When Mg2AgGa3(111) surface (Cmcm) is calculated with r²SCAN, the surface energy is 0.60 J/m².
We ran r²SCAN on KNaNdTaO5(112) surface (P4/nmm) and found that its surface energy is 0.76 J/m².
We ran r²SCAN on Sr2Ni9Ga(021) surface (Cmmm) and found that its surface energy is 1.53 J/m².
When HgGeSb2(211) surface (I-42d) is calculated with r²SCAN+rVV10, the surface energy is 0.52 J/m².
We ran r²SCAN on La6Co2Ag(110) surface (Immm) (non-spin-polarized) and found that its surface energy is 0.67 J/m².
We ran r²SCAN on the (331) surface of MnPtBe2 (Fm-3m) and found that its surface energy is 1.98 J/m².
When cubic CdTe(100) surface is calculated with r²SCAN, the surface energy is 0.35 J/m².
We ran r²SCAN+rVV10 on ordered In0.5Al0.5N(110) surface (Pna21) and found that its surface energy is 2.10 J/m².
We ran r²SCAN on Mn5Co3(221) surface (Cmmm) and found that its surface energy is 2.29 J/m².
When Ag2SiSeS2(011) surface (Imm2) is calculated with r²SCAN+rVV10 (remark: perhaps lowered by a distortion), the surface energy is 0.49 J/m².
When ordered W0.9375Mo0.0625B(113) surface (C2) is calculated with r²SCAN, the surface energy is 2.40 J/m².
When the (01-15) surface of Hf2Ni3Si (R-3m) (no spin) is calculated with r²SCAN, the surface energy is 2.22 J/m².
When TiNb2O6(02-21) surface (P321) is calculated with r²SCAN, the surface energy is 1.11 J/m².
We ran r²SCAN on Pd5GaAs(100) surface (P4/mmm) and found that its surface energy is 1.33 J/m².
We ran r²SCAN on Ta2Cr3Si(11-21) surface (P63/mmc) (non-spin-polarized) and found that its surface energy is 3.41 J/m².
When SrCoOSe(11-20) surface (P63mc) is calculated with r²SCAN+rVV10, the surface energy is 0.91 J/m².
We ran r²SCAN+rVV10 on GeSbTe2Se(021) surface (Cmc21) and found that its surface energy is 0.33 J/m².
We ran r²SCAN on CuSbS2(102) surface (Pnma) and found that its surface energy is 0.28 J/m².
We ran r²SCAN+rVV10 on the (10-2) surface of Rb2Pt(CN)4 (P21/c) and found that its surface energy is 0.22 J/m².
When the (100) surface of Co4Ni5 (I4/mmm) is calculated with r²SCAN, the surface energy is 2.56 J/m².
We ran r²SCAN on TiPd2Cu(001) surface (I4/mmm) and found that its surface energy is 2.12 J/m².
When the (110) surface of FeNi5Al2 (Cmmm) is calculated with r²SCAN, the surface energy is 2.39 J/m².
We ran r²SCAN on the (100) surface of Ca8PbZn7O16 (Cm) and found that its surface energy is 0.71 J/m².
We ran RPBE on Hg2InBi5(001) surface (Cm) and found that its surface energy is 0.01 J/m².
We ran r²SCAN on Ba4CaSnSi8B4O28(110) surface (Fmm2) and found that its surface energy is 1.26 J/m².
When SrPtSn(100) surface (Pnma) is calculated with r²SCAN, the surface energy is 0.89 J/m².
We ran r²SCAN on the (10-14) surface of Cd7Pb2 (R-3m) (remark: perhaps lowered by a distortion) and found that its surface energy is 0.44 J/m².
We ran r²SCAN+rVV10 on NaMgAs(001) surface (P4/nmm) and found that its surface energy is 0.39 J/m².
We ran r²SCAN+U on BiNiVO5(10-1) surface (P-1) and found that its surface energy is 0.68 J/m².
We ran r²SCAN on HfReSi(10-10) surface (P-62m) and found that its surface energy is 2.99 J/m².
We ran r²SCAN on the (110) surface of Ni9Ge4B2 (I-42m) (another cut, no spin) and found that its surface energy is 1.50 J/m².
We ran r²SCAN on Hg8Cd7PdO16(120) surface (C2/m) and found that its surface energy is 0.39 J/m².